Calculated properties

ordered SrZr0.75Ti0.25O3 (space group Im-3m, No. 229) by PBE => formation energy from the elements -3.22 eV/atom
WTiSi2 (space group Imm2) by PBEsol => formation energy from the elements -0.38 eV/atom
ordered LiTa0.5Nb0.5O3 (space group R3, No. 146) by SevenNet-0+D3(BJ) (machine-learned potential) => formation energy from the elements -2.67 eV/atom
Be4TiV (space group F-43m, No. 216) by SevenNet-0 (machine-learned potential) => formation energy from the elements -0.24 eV/atom
LiAlSiGeO6 (space group C2, No. 5) by PBE+D3(BJ) (remark: doubtful: it includes the strain energy of another functional's geometry) => formation energy from the elements -2.44 eV/atom
Hf2TaGe4Si2 (space group C222, No. 21) by SCAN (remark: doubtful: it includes the strain energy of another functional's geometry) => formation energy from the elements -0.41 eV/atom
V2Al5 (space group P4/mbm) by revPBE (remark: doubtful: it includes the strain energy of another functional's geometry) => formation energy from the elements -0.20 eV/atom
GeBi2S2Te2 (space group R-3m, No. 166) by PBE => formation energy from the elements -0.01 eV/atom
ordered Mg0.5Cd0.5AlInS4 (space group Imm2, No. 44) by PBE => formation energy from the elements -0.87 eV/atom
ordered Cd0.4Hg0.2Zn0.4S (space group R3m, No. 160) by r2SCAN => formation energy from the elements -0.74 eV/atom
double perovskite strontium aluminum tantalate (space group Fm-3m, No. 225) by PBE => formation energy from the elements -3.08 eV/atom
MnFe2Ni3 (space group Pmmm) by PBE (remark: doubtful: it includes the strain energy of another functional's geometry) => formation energy from the elements -0.01 eV/atom
t-barium tetrafluorostannate by PBE+D3(BJ) => formation energy from the elements -3.14 eV/atom
Ga4Al2As3P3 (space group P1, No. 1) by PBEsol => formation energy from the elements -0.39 eV/atom
Ti3IrSi4 (space group Pm) by vdW-DF (remark: doubtful: it includes the strain energy of another functional's geometry) => formation energy from the elements -0.45 eV/atom
Sn2Pb3Si3 (space group P3m1) by r2SCAN => formation energy from the elements 0.36 eV/atom
ordered In0.75Ga0.25Se (space group Cm, No. 8) by MACE-MPA-0+D3(BJ) (machine-learned potential) => formation energy from the elements -0.52 eV/atom
ordered Cd0.5Zn0.5S (space group P3m1, No. 156) by PBEsol => formation energy from the elements -0.69 eV/atom
Zr3C2N (space group P6322, No. 182) by PBEsol => formation energy from the elements -1.12 eV/atom
Sb4Se3SI4 (space group Pm, No. 6) by PBE+D3 => formation energy from the elements -0.47 eV/atom
TiVO4 (space group Cmmm, No. 65) by r2SCAN (remark: doubtful: it includes the strain energy of another functional's geometry) => formation energy from the elements -2.93 eV/atom
TiCrTe4 (space group C2/m, No. 12), 2D slab, thickness 1 layer by rev-vdW-DF2 => formation energy from the elements -0.32 eV/atom
ordered Hg0.25Zn0.75S0.5Se0.5 (space group Cm, No. 8) by PET-OMAD-S (machine-learned potential) => formation energy from the elements -0.59 eV/atom
TiBr3Cl (space group P2, No. 3) by vdW-DF-cx => formation energy from the elements -1.68 eV/atom
ordered PbSn0.5Ge0.5S2 (space group Pm, No. 6) by SevenNet-0 (machine-learned potential) (remark: doubtful: it includes the strain energy of another functional's geometry) => formation energy from the elements -0.43 eV/atom
ordered Si1.5Ge0.5COS (space group P1, No. 1) by LDA (remark: doubtful: it includes the strain energy of another functional's geometry) => formation energy from the elements -0.77 eV/atom
ordered Ga0.8Al0.2As (space group I-4, No. 82) by PET-OMat-S+D3(BJ) (machine-learned potential) => formation energy from the elements -0.31 eV/atom
Cd3MgZn2S4Se2 (space group P3m1) by SevenNet-0 (machine-learned potential) => formation energy from the elements -0.77 eV/atom
CsInO2 (space group P63/mmc, No. 194) by MACE-MPA-0 (machine-learned potential) => formation energy from the elements -1.53 eV/atom
Ti2SnS3Se3, 2D slab by SevenNet-l3i5 (machine-learned potential) => formation energy from the elements -0.91 eV/atom
ordered Sr0.5Ca0.5Cd2Sb2 (space group C2/m, No. 12) by PBEsol => formation energy from the elements -0.48 eV/atom
ordered MnGa0.5Al0.5 (space group Pmmm, No. 47) by r2SCAN (remark: doubtful: it includes the strain energy of another functional's geometry) => formation energy from the elements -0.27 eV/atom